Simulation summary

[GGA-PBEsol] MoSeO4 (P2/m), at 7.5 GPa: magnetic moment = 0.00 μB per atom
[GGA-PBEsol] MgZnTe2 (R3m, rhombohedral), uniaxial strain ε = -1.5% along [11-20]: lattice constant c = 21.91 Å, density = 4.707 g/cm³, mean distance to the nearest neighbour = 2.665 Å, shortest distance from Zn to its first shell of neighbours = 2.630 Å, longest distance from Zn to its first shell of neighbours = 2.675 Å, mean transverse strain = 0.455 %
[PET-MAD-S 1.6 (machine-learned potential)] NbW4 (C2/m, monoclinic): volume = 16.3 Å³ per atom
[PET-OMat-S (machine-learned potential)] Fe3SnSi (R3m, rhombohedral) (remark: without LO-TO splitting): highest zone-center phonon = 315 cm⁻¹
[LDA] CdSnS2 (P4mm, tetragonal) (remark: doubtful: it includes the strain energy of another functional's geometry): formation energy = -0.31 eV per atom
[GGA-PBEsol] TaO2F (P4/mmm), -0.75% uniaxial strain along [110]: energy relative to the unstrained cell = 0.618 meV/atom, uniaxial stress, positive in tension = -1.563 GPa
[GGA-PBEsol] RuPt2Ni (P4/mmm, tetragonal), uniaxial strain ε = -2.4% along [110]: calculated band gap = 0.00 eV
[HSE06@PBE] Ge3Si3N8 (C2, monoclinic), biaxially strained by +1.5% in the (010) plane: calculated smallest direct gap = 4.021 eV
[r²SCAN] VHfCN (I-4m2), on the lattice of TiHfCN: density of states within about 0.2 eV of the Fermi level = 0.444 states/eV per atom
[GGA-PBE] RuNiGe2 (P2_1, monoclinic): formation energy = -0.27 eV per atom
[GGA-PBE] MoSeTe (Pmn2_1, orthorhombic) (remark: doubtful): density of states within about 0.2 eV of the Fermi level = 0.383 states/eV per atom
[GGA-PBEsol] TiN: density of states within about 0.2 eV of the Fermi level = 0.400 states/eV per atom, mean Fermi velocity = 7.374 10⁵ m/s
[r²SCAN] Ge5STe4 (Cm), +1.2% biaxial strain in the (001) plane: lattice constant a = 7.835 Å, lattice constant b = 4.170 Å, lattice constant c = 16.64 Å, density = 5.561 g/cm³, mean distance to the nearest neighbour = 2.693 Å, shortest distance from Te to its first shell of neighbours = 2.782 Å
[GGA-PBE] Hf3Zr2N5 (R-3m, rhombohedral), uniaxial strain ε = -1.5% along [010]: volume = 11.8 Å³ per atom
[LDA] RhCu (Cmmm, orthorhombic), under 12 GPa pressure: volume = 12.0 Å³ per atom
[GGA-PBE] HfTi3Si8 (Amm2, orthorhombic): volume = 14.9 Å³ per atom